First-principles data

Task: estimate the PBEsol on HSE06 geometries result for a Zn vacancy complexed with Mg on the Zn site in zincite (ZnO) (charge +1, spin 3/2, about Cs symmetry, nucleus: O with 2 Zn at 1.91 Å and 1 Mg at 1.92 Å, 3.44 Å from the atom with the most spin).
Answer: isotropic hyperfine interaction with the oxygen-17 nucleus -3.85 MHz, anisotropic ¹⁷O hyperfine coupling constant b (A∥ = a + 2b) -6.86 MHz, ¹⁷O NQCC 2.62 MHz and atomic spin population (Voronoi partitioning) 0.178 electrons

Task: estimate the HSE06 result for a H interstitial defect complexed with Al on the Hf site in monoclinic HfO2 (space group P2_1/c) (charge +1, spin 1/2, about C1 symmetry, nucleus: O with 3 Hf at 2.05 to 2.15 Å, 2.61 Å from the atom with the most spin) (remark: a lower, rearranged state exists).
Answer: isotropic hyperfine interaction with the oxygen-17 nucleus -12.7 MHz, anisotropic ¹⁷O hyperfine coupling constant b (A∥ = a + 2b) -14.0 MHz, atomic spin population (Voronoi partitioning) 0.081 electrons, s contribution to the site's PAW-sphere spin magnetisation 0.002 electrons and p-projected spin magnetization within the atom's PAW sphere 0.072 electrons